DFT results

Crystal, Symmetry, Case, Theory, Ionization energy [eV]
InAl2Sb3(100), Imm2, -, r²SCAN+rVV10, 5.0
ZrSn2O6(311), Pbcn, -, r²SCAN, 7.0
ordered Ga0.5Al0.5F3(01-12), R-3, -, r²SCAN, 10.0
PbAs2Te4(001), C2/m, -, r²SCAN+rVV10, 5.0
CsW(O2)F5, C2, (100) surface, r²SCAN+rVV10, 7.4
Li2Sr5Ca10Si4S18(0001), R-3m, -, r²SCAN+rVV10, 3.9
Cs2HgSiTe4, C2/c, (111) surface, r²SCAN+rVV10, 3.9
Tl2PdAs4Se6S2(110), C2/m, -, r²SCAN+rVV10, 5.4
AgTaO3(01-15), R-3c, -, r²SCAN, 6.1
CuAsSe(100), Pnma, -, r²SCAN, 4.5
CsPbF3(010), Ima2, -, r²SCAN+rVV10, 6.7
FeVO4(11-1), P-1, -, r²SCAN+U, 7.3
CsMgBi, P213, (110) surface, r²SCAN, 2.6
SbAsTe3, C2/m, (100) surface, r²SCAN+rVV10, 4.8
Sr2HfO4(001), P4_2/ncm, -, r²SCAN, 4.3
GeTe(100), Cmc2_1, -, r²SCAN+D4, 4.9
IrSiSe3(0001), P-31m, -, r²SCAN+rVV10, 5.4
Ga2OF4(011), P-1, -, r²SCAN+rVV10, 9.6
AgPb2IO6(110), Pa-3, -, r²SCAN+U, 6.0
PtSnSe(100), P2_13, -, r²SCAN+rVV10, 5.2
YIrH6(10-12), P3_221, -, r²SCAN, 6.4
Be2ClF7(010), Ama2, -, r²SCAN+rVV10, 9.1
pyrite-type GeO2(111), -, -, r²SCAN, 8.3
Y3ScO6(21-34), R-3, -, r²SCAN, 4.8
Na3PSe4, P-421c, (101) surface, r²SCAN+rVV10, 4.2
Ca3OsN3(010), Cmcm, -, r²SCAN, 3.5
Sc6In4S13(201), C2/m, -, r²SCAN, 6.4
Cs4VSe4, I41/acd, (112) surface, r²SCAN, 2.1
NiO2, Fd-3m, "(100) surface, no spin", r²SCAN+U, 6.9
LiSbO2(100), Pbcn, -, r²SCAN+rVV10, 5.7
Ag2AsS3(010), Cm, -, r²SCAN, 5.7
Li2SnS3(10-1), C2/m, -, r²SCAN+rVV10, 6.1